{"compound": "Sn2GeSi7", "space_group": "Imm2", "method": "GFN1-xTB (tight binding)", "B0 [GPa]": 78}
{"compound": "PdAg3Co2Sn2", "space_group": "Pm", "method": "PET-OMat-S (machine-learned potential)", "B0 [GPa]": 99}
{"compound": "rocksalt PbSe", "space_group": "Fm-3m", "method": "PBEsol", "B0 [GPa]": 56, "measured": "bulk modulus 48.5 GPa"}
{"compound": "Ga2PAs", "space_group": "P3m1", "method": "PBEsol", "B0 [GPa]": 77}
{"compound": "SnZnTeSe", "space_group": "R3m", "method": "PBE", "B0 [GPa]": 33}
{"compound": "O'3-NaMnO2", "method": "PBE", "remark": "not the ground state", "B0 [GPa]": 82}
{"compound": "TaVC2", "space_group": "P4/mmm", "system": "on the lattice of TaNbC2", "method": "PET-OMat-S (machine-learned potential)", "B0 [GPa]": 202}
{"compound": "Cd2SeTe", "space_group": "P-4m2", "method": "PBEsol", "B0 [GPa]": 46}
{"compound": "RuNiBi2", "space_group": "P-3m1", "method": "vdW-DF-C09", "B0 [GPa]": 114}
{"compound": "HfB2", "space_group": "P6/mmm", "system": "in the TiB2 lattice", "method": "r²SCAN", "B0 [GPa]": 445, "measured": "unstrained HfB2 (P6/mmm): bulk modulus 210 GPa (298 K, derived from measured Young's and shear moduli; common value for TiB2, ZrB2 and HfB2)"}
{"compound": "InAlO3", "space_group": "R3m", "method": "PBEsol", "B0 [GPa]": 197}
{"compound": "TiTa4NbC6", "space_group": "P3m1", "method": "PET-OMat-S (machine-learned potential)", "B0 [GPa]": 298}
{"compound": "stannite-type Cu2ZnGeSe4", "method": "PBE+D3", "B0 [GPa]": 69}
{"compound": "FeAsI", "space_group": "Pmn2_1", "method": "PBEsol+U", "B0 [GPa]": 85}
{"compound": "SnHfO4", "space_group": "Cmmm", "method": "PBE", "B0 [GPa]": 179}
{"compound": "HfPt3Se8", "space_group": "C2/m", "method": "r²SCAN+rVV10", "B0 [GPa]": 36}
{"compound": "Au2In2SSe3", "space_group": "C2", "method": "MACE-MPA-0 (machine-learned potential)", "remark": "doubtful: it relaxed to a cell whose proportions differ from the given one's by over 8%", "B0 [GPa]": 19}
{"compound": "Pt7Li", "space_group": "Fm-3m", "method": "PBEsol", "B0 [GPa]": 254}
{"compound": "PtNiGeSi", "space_group": "Pmn21", "method": "PET-OMat-S (machine-learned potential)", "B0 [GPa]": 147}
{"compound": "InGaSeTe", "space_group": "P-6m2", "method": "PBE+D3(BJ)", "B0 [GPa]": 28}
{"compound": "Zr6CoAlSb", "space_group": "P-62m", "method": "MACE-MPA-0 (machine-learned potential)", "remark": "doubtful: it relaxed to a cell whose proportions differ from the given one's by over 8%", "B0 [GPa]": 111}
{"compound": "YScAl2O6", "space_group": "P2_1/c", "method": "PBE", "B0 [GPa]": 137}
{"compound": "CuCl", "space_group": "Fm-3m", "method": "GFN1-xTB (tight binding)", "B0 [GPa]": 85, "measured": "CuCl (sphalerite, F-43m): bulk modulus 39.3 GPa"}
{"compound": "diamond-cubic Ge", "space_group": "Fd-3m", "method": "PBEsol", "B0 [GPa]": 67, "measured": "bulk modulus 77 GPa (experimental reference value)"}
{"compound": "Mg6SSe5", "space_group": "P3m1", "method": "PBEsol", "B0 [GPa]": 49}
{"compound": "Pb6S5Se", "space_group": "P-3m1", "method": "PBEsol", "B0 [GPa]": 59}
{"compound": "rutile GeO2", "space_group": "P4_2/mnm", "method": "r²SCAN+D3(BJ)-ATM", "B0 [GPa]": 256, "measured": "bulk modulus 250 GPa (rutile type)"}
{"compound": "TiTaAl6", "space_group": "Cmmm", "method": "EAM (force field)", "B0 [GPa]": 96}
{"compound": "RuCo2NiSi8", "space_group": "Cmmm", "method": "GFN1-xTB (tight binding)", "remark": "doubtful: it relaxed to a cell whose proportions differ from the given one's by over 8%", "B0 [GPa]": 131}
{"compound": "HfNb2CN2", "space_group": "P-3m1", "method": "PET-OMat-S (machine-learned potential)", "B0 [GPa]": 233}
{"compound": "Ga3AlN4", "space_group": "Pm", "method": "SevenNet-l3i5 (machine-learned potential)", "B0 [GPa]": 177}
{"compound": "AlFe2Si", "space_group": "Fm-3m", "method": "PET-OMat-S (machine-learned potential)", "B0 [GPa]": 206}